Calculated properties

At the r2SCAN level, ScIn2N3 (P-3m1) shows a lowest optical phonon at the zone centre (negative if imaginary) of 110.0 cm⁻¹, a mean lattice thermal conductivity at 300 K of 12.11 W/(m K), a lattice thermal conductivity across the c axis at 300 K of 12.69 W/(m K), a lattice thermal conductivity along the c axis at 300 K of 10.96 W/(m K) and a mean lattice thermal conductivity at 300 K with a single isotope of each element of 12.12 W/(m K).

At the optB88-vdW level, orthorhombic InCs2As (Amm2, #38) shows a lowest optical phonon at the zone centre (negative if imaginary) of 34.62 cm⁻¹.

According to PBEsol, PbSn5Se6 (C2/m) (+2.4% shear strain between [001] and [010]) has a lowest optical phonon at the zone centre (negative if imaginary) of 18.20 cm⁻¹.

At the PBEsol level, AlPO4 (Cmcm) shows a lowest optical phonon at the zone centre (negative if imaginary) of 220.4 cm⁻¹, a mean lattice thermal conductivity at 300 K of 17.43 W/(m K) and a mean lattice thermal conductivity at 300 K with a single isotope of each element of 17.45 W/(m K).

At the HSE06 level, In2Al2NP3 (Amm2) (on the lattice of In2Al2NAs3) shows a lowest optical phonon at the zone centre (negative if imaginary) of 51.45 cm⁻¹.

At the LDA level, monoclinic GaAlSe2 (Cm, #8) shows a lowest optical phonon at the zone centre (negative if imaginary) of 52.28 cm⁻¹.

At the HSE06 level, chalcopyrite CuGaSe2 (I-42d) (-1.6% uniaxial strain along [100]) shows a lowest optical phonon at the zone centre (negative if imaginary) of 63.84 cm⁻¹.

According to r2SCAN+D3(BJ), tetragonal SeO2 (P42/mbc, #135) ((001) plane strained biaxially by -3%) has a lowest optical phonon at the zone centre (negative if imaginary) of 46.79 cm⁻¹.

According to PET-OMat-S (machine-learned potential), orthorhombic InCuAg2 (Pmmm, #47) (remark: doubtful) has a lowest optical phonon at the zone centre (negative if imaginary) of 66.96 cm⁻¹.

At the HSE06+D3(BJ) level, pyrophyllite dehydroxylate (Al2Si4O11) ((001) plane strained biaxially by +0.75%) shows a lowest optical phonon at the zone centre (negative if imaginary) of 92.58 cm⁻¹.

At the PBEsol level, monoclinic ZrIn2F6 (C2/m, #12) (ε_[100] = +1%, uniaxial) shows a lowest optical phonon at the zone centre (negative if imaginary) of 36.10 cm⁻¹, a mean electronic relative permittivity of 3.321 and a long-wavelength refractive index (mean over directions) of 1.822.

At the PET-MAD-S 1.6 (machine-learned potential) level, hexagonal WSi2 (P6222) (+1.6% uniaxial strain along [11-20]) shows a lowest optical phonon at the zone centre (negative if imaginary) of 145.7 cm⁻¹.

According to r2SCAN, rhombohedral Cd5SSe3Te (R3m, #160) (ε_[11-20] = +1.2%, uniaxial) has a lowest optical phonon at the zone centre (negative if imaginary) of 21.80 cm⁻¹.

According to r2SCAN, LaCu2Zn2 (I4/mmm) (+3% biaxial strain in the (110) plane, other dimensions held) has a lowest optical phonon at the zone centre (negative if imaginary) of 83.59 cm⁻¹.

According to PET-OMat-S (machine-learned potential), tetragonal GaAuNi2 (P4/mmm, #123) has a lowest optical phonon at the zone centre (negative if imaginary) of 96.58 cm⁻¹.

According to PET-OMAD-S (machine-learned potential), Ba2Mn2FeCoP4 (C222) has a lowest optical phonon at the zone centre (negative if imaginary) of 89.27 cm⁻¹.

According to PET-OMat-S (machine-learned potential), Nb4Ni (Fmmm) has a lowest optical phonon at the zone centre (negative if imaginary) of 70.96 cm⁻¹.

According to PBEsol, monoclinic Ge2BiGaSe5 (Cm, #8) has a lowest optical phonon at the zone centre (negative if imaginary) of -119.4 cm⁻¹.

At the PBEsol level, Rb2Ga2SiGe (P-6m2) shows a lowest optical phonon at the zone centre (negative if imaginary) of 43.04 cm⁻¹.

According to HSE06, rhombohedral TaAgCl6 (R-3, #148) ((0001) plane strained biaxially by -0.75%) has a lowest optical phonon at the zone centre (negative if imaginary) of 33.15 cm⁻¹.

At the MACE-MPA-0 (machine-learned potential) level, rhombohedral SnPb4Se2Te3 (R3m, #160) ((0001) plane strained biaxially by -3%) shows a lowest optical phonon at the zone centre (negative if imaginary) of 30.15 cm⁻¹.

According to PBEsol, orthorhombic Al9WNbTi (Fmm2, #42) has a lowest optical phonon at the zone centre (negative if imaginary) of 113.9 cm⁻¹.

At the SevenNet-0 (machine-learned potential) level, monoclinic Pt3Ru6NbTa2 (C2/m, #12) (2 GPa) shows a lowest optical phonon at the zone centre (negative if imaginary) of 55.66 cm⁻¹.

According to PBEsol, tetragonal Al2MgSe4 (I-42m, #121) ((001) plane strained biaxially by +3%) has a lowest optical phonon at the zone centre (negative if imaginary) of 89.19 cm⁻¹, a mean electronic relative permittivity of 5.778, a long-wavelength refractive index (mean over directions) of 2.404 and a birefringence (extraordinary less ordinary index) of -0.090.

According to r2SCAN+D3(BJ)-ATM, rhombohedral YKS2 (R-3m, #166) ((11-20) plane strained biaxially by +2%) has a lowest optical phonon at the zone centre (negative if imaginary) of 98.26 cm⁻¹, a mean electronic relative permittivity of 4.389 and a long-wavelength refractive index (mean over directions) of 2.095.

According to PBEsol, tetragonal GaTiZr4 (P4/mmm, #123) has a lowest optical phonon at the zone centre (negative if imaginary) of 61.80 cm⁻¹, a resistivity from phonons at 300 K (in the basal plane) of 53.11 μΩ cm, a resistivity from phonons at 300 K (along c) of 125.3 μΩ cm, an electron-phonon coupling constant λ of 1.125 and an electrons' mean free path at 300 K of 1.861 nm.

At the PET-MAD-S 1.6 (machine-learned potential) level, tetragonal ZnCuAgGeS4 (I-4, #82) shows a lowest optical phonon at the zone centre (negative if imaginary) of 54.86 cm⁻¹.

At the PET-OMat-S+D3(BJ) (machine-learned potential) level, KInS (P21/m) shows a lowest optical phonon at the zone centre (negative if imaginary) of 51.93 cm⁻¹.

At the r2SCAN+D3(BJ) level, trigonal Re2SSeTe2 (P3m1, #156) shows a lowest optical phonon at the zone centre (negative if imaginary) of 23.25 cm⁻¹.

At the PBEsol level, trigonal GaInScN3 (P3m1, #156) (6 GPa) shows a lowest optical phonon at the zone centre (negative if imaginary) of 119.9 cm⁻¹, a mean lattice thermal conductivity at 300 K of 8.820 W/(m K), a lattice thermal conductivity across the c axis at 300 K of 9.098 W/(m K), a lattice thermal conductivity along the c axis at 300 K of 8.263 W/(m K) and a mean lattice thermal conductivity at 300 K with a single isotope of each element of 8.847 W/(m K).

At the r2SCAN level, tetragonal CuSrGe3 (I4mm, #107) shows a lowest optical phonon at the zone centre (negative if imaginary) of 98.10 cm⁻¹.

According to PBEsol, SrSc2O4 (Ama2) (-0.5% biaxial strain in the (010) plane) has a lowest optical phonon at the zone centre (negative if imaginary) of -55.36 cm⁻¹, a mean electronic relative permittivity of 3.529 and a long-wavelength refractive index (mean over directions) of 1.879.